DFT results

crystal	space group	method	remark	result
Rh2ZrSc	#225	SevenNet-l3i5 (machine-learned potential)	-	polycrystalline shear modulus in the Voigt-Reuss-Hill approximation 14.65 GPa; Young's modulus (Voigt–Reuss–Hill average) 42.59 GPa; elastic tensor component C11 158.5 GPa; elastic tensor component C12 152.8 GPa; elastic tensor component C44 36.37 GPa; νH 0.454
Al2RuW	#40	SevenNet-l3i5 (machine-learned potential)	doubtful: it relaxed to a cell whose proportions differ from the given one's by over 8%	polycrystalline shear modulus in the Voigt-Reuss-Hill approximation 45.53 GPa; Young's modulus (Voigt–Reuss–Hill average) 125.5 GPa; νH 0.378; longitudinal acoustic velocity (polycrystalline average) 4.970 km s⁻¹; polycrystalline transverse sound velocity 2.201 km s⁻¹; θD from elastic constants 300.1 K
BaThRbCsS4	#10	DFT-PBEsol	-	polycrystalline shear modulus in the Voigt-Reuss-Hill approximation 20.20 GPa; Young's modulus (Voigt–Reuss–Hill average) 51.23 GPa; νH 0.268; longitudinal acoustic velocity (polycrystalline average) 3.701 km s⁻¹; polycrystalline transverse sound velocity 2.083 km s⁻¹
Sr2SI2	#164	PET-OMAD-S+D3(BJ) (machine-learned potential)	-	polycrystalline shear modulus in the Voigt-Reuss-Hill approximation 12.96 GPa; Young's modulus (Voigt–Reuss–Hill average) 33.01 GPa; elastic tensor component C11 46.45 GPa; elastic tensor component C12 15.31 GPa; elastic tensor component C13 14.61 GPa; elastic tensor component C33 37.72 GPa
Al4Zr5Hf3	#8	PET-OMat-S (machine-learned potential)	-	polycrystalline shear modulus in the Voigt-Reuss-Hill approximation 44.68 GPa; Young's modulus (Voigt–Reuss–Hill average) 115.1 GPa; Γ-point frequency of the computational cell's topmost phonon branch 315.9 1/cm; mixing enthalpy with respect to P-62m Zr2Al and P-62m Hf2Al 3.463 meV per atom; νH 0.288; longitudinal acoustic velocity (polycrystalline average) 4.534 km s⁻¹
LiAgCu	Imm2	SevenNet-l3i5 (machine-learned potential)	-	polycrystalline shear modulus in the Voigt-Reuss-Hill approximation 21.13 GPa; Young's modulus (Voigt–Reuss–Hill average) 57.94 GPa; νH 0.371; longitudinal acoustic velocity (polycrystalline average) 3.913 km s⁻¹; polycrystalline transverse sound velocity 1.774 km s⁻¹; θD from elastic constants 243.1 K
Sn2ZnFeO6	#146	SevenNet-l3i5 (machine-learned potential)	-	polycrystalline shear modulus in the Voigt-Reuss-Hill approximation 27.36 GPa; Young's modulus (Voigt–Reuss–Hill average) 76.67 GPa; elastic tensor component C11 232.0 GPa; elastic tensor component C12 125.1 GPa; elastic tensor component C13 80.18 GPa; elastic tensor component C33 162.8 GPa
NiPt3Si8	Pm-3m	PET-OMAD-S (machine-learned potential)	-	polycrystalline shear modulus in the Voigt-Reuss-Hill approximation 25.53 GPa; Young's modulus (Voigt–Reuss–Hill average) 72.51 GPa; Γ-point frequency of the computational cell's topmost phonon branch 386.8 1/cm; mixing enthalpy with respect to Fm-3m NiSi2 and Fm-3m PtSi2 11.29 meV per atom; νH 0.420; longitudinal acoustic velocity (polycrystalline average) 4.838 km s⁻¹
CoSrO2	#152	rigid-ion Morse (force field)	-	polycrystalline shear modulus in the Voigt-Reuss-Hill approximation 22.88 GPa; Young's modulus (Voigt–Reuss–Hill average) 62.54 GPa; elastic tensor component C11 120.0 GPa; elastic tensor component C12 76.91 GPa; elastic tensor component C13 56.66 GPa; elastic tensor component C33 95.82 GPa
Ca2GeO4	#55	rigid-ion Morse (force field)	-	polycrystalline shear modulus in the Voigt-Reuss-Hill approximation 75.99 GPa; Young's modulus (Voigt–Reuss–Hill average) 195.6 GPa; νH 0.287; longitudinal acoustic velocity (polycrystalline average) 7.695 km s⁻¹; polycrystalline transverse sound velocity 4.208 km s⁻¹; θD from elastic constants 610.5 K
LaAgAlSi2	I4mm	PET-OMat-S (machine-learned potential)	-	polycrystalline shear modulus in the Voigt-Reuss-Hill approximation 26.37 GPa; Young's modulus (Voigt–Reuss–Hill average) 71.36 GPa; elastic tensor component C11 104.1 GPa; elastic tensor component C12 72.28 GPa; elastic tensor component C13 64.10 GPa; elastic tensor component C33 120.1 GPa
Nb3TiC2Ge2	P3m1	PET-OMat-S (machine-learned potential)	-	polycrystalline shear modulus in the Voigt-Reuss-Hill approximation 106.5 GPa; Young's modulus (Voigt–Reuss–Hill average) 268.0 GPa; elastic tensor component C11 293.4 GPa; elastic tensor component C12 106.4 GPa; elastic tensor component C13 140.7 GPa; elastic tensor component C33 305.5 GPa
AuBa2Sb	#225	DFT-r2SCAN	-	polycrystalline shear modulus in the Voigt-Reuss-Hill approximation 18.21 GPa; Young's modulus (Voigt–Reuss–Hill average) 46.47 GPa; elastic tensor component C11 68.40 GPa; elastic tensor component C12 17.65 GPa; elastic tensor component C44 14.55 GPa
Pt4SiGe3	Pm	PET-OMAD-S (machine-learned potential)	-	polycrystalline shear modulus in the Voigt-Reuss-Hill approximation 54.97 GPa; Young's modulus (Voigt–Reuss–Hill average) 148.5 GPa; Γ-point frequency of the computational cell's topmost phonon branch 365.6 1/cm; mixing enthalpy with respect to Pnma PtSi and Pnma PtGe 3.426 meV per atom; νH 0.351; longitudinal acoustic velocity (polycrystalline average) 4.219 km s⁻¹
AgPdPtSi	#99	PET-OMat-S (machine-learned potential)	-	polycrystalline shear modulus in the Voigt-Reuss-Hill approximation 33.87 GPa; Young's modulus (Voigt–Reuss–Hill average) 93.96 GPa; elastic tensor component C11 192.4 GPa; elastic tensor component C12 122.8 GPa; elastic tensor component C13 115.3 GPa; elastic tensor component C33 164.6 GPa
Nb3MoRu2	P4/mmm	DFT-PBEsol	-	polycrystalline shear modulus in the Voigt-Reuss-Hill approximation 77.45 GPa; Young's modulus (Voigt–Reuss–Hill average) 210.3 GPa; elastic tensor component C11 337.9 GPa; elastic tensor component C12 219.4 GPa; elastic tensor component C13 180.3 GPa; elastic tensor component C33 381.3 GPa
KSnAlF6	P1	DFT-PBEsol	-	polycrystalline shear modulus in the Voigt-Reuss-Hill approximation 13.60 GPa; Young's modulus (Voigt–Reuss–Hill average) 33.49 GPa; νH 0.231; longitudinal acoustic velocity (polycrystalline average) 3.219 km s⁻¹; polycrystalline transverse sound velocity 1.904 km s⁻¹
Zn2SiO4	#121	PET-OMat-S+D3(BJ) (machine-learned potential)	-	polycrystalline shear modulus in the Voigt-Reuss-Hill approximation 33.28 GPa; Young's modulus (Voigt–Reuss–Hill average) 90.05 GPa; elastic tensor component C11 129.3 GPa; elastic tensor component C12 83.80 GPa; elastic tensor component C13 91.69 GPa; elastic tensor component C33 124.7 GPa
Ti2HfC3	#156	MACE-MPA-0 (machine-learned potential)	-	polycrystalline shear modulus in the Voigt-Reuss-Hill approximation 45.03 GPa; Young's modulus (Voigt–Reuss–Hill average) 124.0 GPa; elastic tensor component C11 245.6 GPa; elastic tensor component C12 142.3 GPa; elastic tensor component C13 131.6 GPa; elastic tensor component C33 210.4 GPa
AlGaNP	#156	SevenNet-l3i5 (machine-learned potential)	-	polycrystalline shear modulus in the Voigt-Reuss-Hill approximation 40.89 GPa; Young's modulus (Voigt–Reuss–Hill average) 108.1 GPa; elastic tensor component C11 143.6 GPa; elastic tensor component C12 73.71 GPa; elastic tensor component C13 72.04 GPa; elastic tensor component C33 197.5 GPa
stannite CdCu2GeSe4	#121	PET-OMAD-S (machine-learned potential)	-	polycrystalline shear modulus in the Voigt-Reuss-Hill approximation 22.41 GPa; Young's modulus (Voigt–Reuss–Hill average) 60.09 GPa; elastic tensor component C11 82.89 GPa; elastic tensor component C12 55.41 GPa; elastic tensor component C13 53.85 GPa; elastic tensor component C33 75.45 GPa
ZnAlPSe	R3m	PET-OMat-S (machine-learned potential)	-	polycrystalline shear modulus in the Voigt-Reuss-Hill approximation 37.56 GPa; Young's modulus (Voigt–Reuss–Hill average) 95.19 GPa; elastic tensor component C11 124.7 GPa; elastic tensor component C12 42.89 GPa; elastic tensor component C13 35.36 GPa; elastic tensor component C33 136.5 GPa
AlCs2F5	#123	PET-MAD-S 1.6 (machine-learned potential)	-	polycrystalline shear modulus in the Voigt-Reuss-Hill approximation 17.41 GPa; Young's modulus (Voigt–Reuss–Hill average) 44.15 GPa; elastic tensor component C11 55.30 GPa; elastic tensor component C12 6.82 GPa; elastic tensor component C13 22.90 GPa; elastic tensor component C33 84.45 GPa
Nb3VAu4	I4/mmm	PET-OMat-S (machine-learned potential)	-	polycrystalline shear modulus in the Voigt-Reuss-Hill approximation 60.72 GPa; Young's modulus (Voigt–Reuss–Hill average) 161.1 GPa; Γ-point frequency of the computational cell's topmost phonon branch 198.8 1/cm; mixing enthalpy with respect to P4/mmm NbAu and P4/mmm VAu 17.07 meV per atom; νH 0.326; longitudinal acoustic velocity (polycrystalline average) 4.186 km s⁻¹
Al5GaAs6	#21	DFT-r2SCAN	-	polycrystalline shear modulus in the Voigt-Reuss-Hill approximation 45.49 GPa; Young's modulus (Voigt–Reuss–Hill average) 113.7 GPa; νH 0.250; Vickers hardness predicted by an empirical model 6.868 GPa; longitudinal acoustic velocity (polycrystalline average) 5.868 km s⁻¹
RbKSe	#216	DFT-PBEsol	-	polycrystalline shear modulus in the Voigt-Reuss-Hill approximation 7.44 GPa; Young's modulus (Voigt–Reuss–Hill average) 19.42 GPa; elastic tensor component C11 28.78 GPa; elastic tensor component C12 10.55 GPa; elastic tensor component C44 6.49 GPa
SrTiIrIn	F-43m	N12	doubtful: the cell is unstable against strain in DFT	polycrystalline shear modulus in the Voigt-Reuss-Hill approximation 15.12 GPa; Young's modulus (Voigt–Reuss–Hill average) 43.26 GPa; elastic tensor component C11 141.7 GPa; elastic tensor component C12 85.90 GPa; elastic tensor component C44 9.77 GPa; νH 0.431
GaKGeSe4	#82	DFT-PBEsol	-	polycrystalline shear modulus in the Voigt-Reuss-Hill approximation 10.10 GPa; Young's modulus (Voigt–Reuss–Hill average) 25.58 GPa; elastic tensor component C11 38.18 GPa; elastic tensor component C12 9.51 GPa; elastic tensor component C13 12.01 GPa; elastic tensor component C33 23.52 GPa
CsKS2	Imm2	SevenNet-0 (machine-learned potential)	-	polycrystalline shear modulus in the Voigt-Reuss-Hill approximation 5.26 GPa; Young's modulus (Voigt–Reuss–Hill average) 14.01 GPa; νH 0.332; longitudinal acoustic velocity (polycrystalline average) 2.939 km s⁻¹; polycrystalline transverse sound velocity 1.474 km s⁻¹; θD from elastic constants 143.3 K
LaY2Al9	R-3m	SevenNet-l3i5 (machine-learned potential)	-	polycrystalline shear modulus in the Voigt-Reuss-Hill approximation 20.33 GPa; Young's modulus (Voigt–Reuss–Hill average) 55.71 GPa; elastic tensor component C11 96.88 GPa; elastic tensor component C12 61.33 GPa; elastic tensor component C13 53.95 GPa; elastic tensor component C33 111.1 GPa
In2Te5(I)	Cc	rVV10	-	polycrystalline shear modulus in the Voigt-Reuss-Hill approximation 9.28 GPa; Young's modulus (Voigt–Reuss–Hill average) 24.25 GPa; νH 0.307
Hf2SnS2Se4	#5	PET-OMat-S+D3(BJ) (machine-learned potential)	-	polycrystalline shear modulus in the Voigt-Reuss-Hill approximation 20.57 GPa; Young's modulus (Voigt–Reuss–Hill average) 51.72 GPa; νH 0.257